Simulation summary

crystal & symmetry & system & functional & remark & result & measured \\
\hline
Ni8Si & I4/mmm & neutral Ni vacancy (next to 11 Ni and 1 Si), 27-atom cell & DFT-r2SCAN & - & mean outward displacement of first-shell atoms from the defect site -0.022 angstrom; largest atomic shift in the host crystal 0.051 angstrom & - \\
Hf$_{2}$CSe MAX phase & - & - & PET-MAD-S 1.6 (machine-learned potential) & - & VRH shear modulus G 120.6 GPa; Hill-averaged Young's modulus 287.0 GPa; single-crystal elastic constant C11 294.1 GPa; single-crystal elastic constant C12 69.44 GPa; single-crystal elastic constant C13 84.69 GPa; single-crystal elastic constant C33 324.0 GPa & - \\
Sc$_{4}$RuAg$_{3}$ intermetallic & P4/mmm & (110) slab, film thickness 9.2 Å & DFT-r2SCAN & - & surface energy per unit area 1.39 J/m² & - \\
PbMn2I6 & C2/m & sheet, 1 layer & r2SCAN+rVV10 & - & maximum local spin moment 4.647 Bohr magnetons & - \\
SiGe & Cmc2$_{1}$ & Sb dopant on a Ge site (Sb$_{Ge}$) (next to 3 Ge and 1 Si), 1/18 substitution & DFT-r2SCAN & - & computed maximum gap around the Fermi energy 0.435 eV; computed energy separation between the highest filled and lowest empty states 0.000 eV & Si0.5Ge0.5 (alloy, amorphous): optical gap 1.45 eV (film, hydrogenated a-Si,Ge:H, about 50 at.% Ge, glow discharge, Tauc plot) \\
tantalum aluminum carbide (Ta$_{3}$Al$_{2}$C) & P4$_{1}$32 & - & MS-B86bl & doubtful: it includes the strain energy of another functional's geometry & formation energy from the elements -0.45 eV atom⁻¹ & - \\
Ag2Zn3Ga2 & C2/m & (001) surface, 6.5 Å film & DFT-PBEsol & - & work function 4.60 eV & - \\
(11-20) SrPtTeO$_{6}$ surface & P312 & film thickness 5.2 Å & MACE-MPA-0 (machine-learned potential) & - & surface energy per unit area 1.09 J/m² & - \\
Au$_{5}$Cu intermetallic & P-62m & (10-10) slab, film thickness 8.5 Å & DFT-HSE06 & - & computed band-gap energy 0.00 eV & - \\
MgZn4S3Te2 & R3m & (11-20) surface, 8.0 Å film & DFT-r2SCAN & - & ionisation energy 5.87 eV & - \\
MgCd4Se5 & I-4 & (100) surface, 9.6 Å film & r2SCAN+D3(BJ) & - & computed lowest direct bandgap 1.226 eV & - \\
Cu$_{2}$SiTe$_{4}$ & P-42m & Sb dopant on a Cu site (Sb$_{Cu}$), 1/8 substitution & TM & - & near-Fermi-level density of states (DOS, window half-width ≈ 0.4 eV) 0.559 states/eV per atom & - \\
RuIr$_{2}$Co intermetallic & Cm & (010) slab, film thickness 5.4 Å & PET-OMat-S (machine-learned potential) & - & surface energy per unit area 2.84 J/m² & - \\
hafnium zirconium vanadium nitride (Hf$_{3}$Zr$_{2}$V$_{3}$N$_{8}$) & R3m & - & DFT-PBEsol & - & a-axis length 3.120 angstrom; c-axis length 59.42 angstrom & - \\
potassium barium vanadium fluoride (KBaVF$_{6}$) & P3m1 & neutral F-site vacancy (v$_{F}$) (site 2 of 2), 27-atom simulation cell & PBE0 & doubtful & computed maximum gap around the Fermi energy 3.138 eV & - \\
La$_{2}$Au$_{3}$AgAl$_{4}$ intermetallic & C222 & In dopant on an Al site (In$_{Al}$) (site 2 of 3), 1/12 substitution & r2SCAN+SOC & - & substitution energy E$_{sub}$ 0.45 eV & - \\
Ti5Pd3 & P4/mmm & neutral Pd-on-Ti antisite (site 2 of 3), 32-atom cell & DFT-PBEsol & - & near-Fermi-level density of states (DOS, window half-width ≈ 0.4 eV) 1.048 states/eV per atom & - \\
UOs2Si2 & C2/m & - & DFT-PBEsol & - & a-axis length 5.806 angstrom; b-axis length 9.534 angstrom; c-axis length 4.108 angstrom & - \\
half-Heusler CePtBi & - & - & DFT-PBEsol & - & volume per atom 25.8 Å3/atom & - \\
Zn$_{3}$SSe$_{2}$ & Cm & neutral S on the Se site (S$_{Se}$) (site 3 of 4), 36-atom simulation cell, with respect to the elemental phases & optB86b-vdW & doubtful: it includes the strain energy of another functional's geometry & E$_{f}$ -0.41 eV & - \\
ScSbNi$_{2}$O$_{6}$ & R3 & Zn dopant on a Ni site (Zn$_{Ni}$) (site 2 of 2), 1/8 substitution & DFT-r2SCAN & - & a-axis length 5.174 angstrom; c-axis length 14.07 angstrom; avg. dopant–NN distance (6 neighbors) 2.150 angstrom; change in cell volume per atom 0.418 % & - \\
Au3In3Sn2 & Pmm2 & (110) surface, 9.5 Å film & DFT-PBEsol & - & surface energy per unit area 0.52 J/m² & - \\
MgLaNi$_{4}$ intermetallic & F-43m & neutral La-site vacancy (V$_{La}$), 24-atom simulation cell & DFT-r2SCAN & - & near-Fermi-level density of states (DOS, window half-width ≈ 0.4 eV) 0.939 states/eV per atom & - \\
bismuth indium telluride (BiInTe$_{3}$) & P-1 & neutral Te-site vacancy (V$_{Te}$) (next to 1 In), 30-atom simulation cell & HSE06+D3(BJ) & - & computed maximum gap around the Fermi energy 1.096 eV; computed energy separation between the highest filled and lowest empty states 1.096 eV & - \\